Computed values

At the r2SCAN level, Mn impurity in NbN (space group P-6m2) (chemical potentials bounded by the elemental phases or spontaneous vacancy formation, competing compounds not considered) (remark: this method missed its lab check) shows an equilibrium activation energy for diffusion by the Nb vacancy mechanism, relative to its most stable site (Nb-rich limit) of 6.02 eV and an equilibrium activation energy Q for diffusion via Nb vacancies in the N-rich limit, measured from its lowest-energy site of 3.37 eV.